DFT results

[rev-vdW-DF2] Au1 Bi2 Ni1 Sn6 [C2]: density of states within about 0.2 eV of the Fermi energy = 0.458 states/eV per atom
[DFT-PBE] Mo2 Ta1 [Fmmm]: density of states within about 0.2 eV of the Fermi energy = 0.534 states/eV per atom
[DFT-PBE] Br1 N1 Ni2 [P3m1]: density of states within about 0.2 eV of the Fermi energy = 1.009 states/eV per atom
[DFT-PBEsol] Mo1 Ti1 [Cmmm], applied [100]–[010] shear of +2.25%: density of states within about 0.2 eV of the Fermi energy = 1.144 states/eV per atom, ⟨vF⟩ = 4.624 10⁵ m/s, E_strained − E_unstrained = 1.212 meV/atom, shear stress σs = 1.146 GPa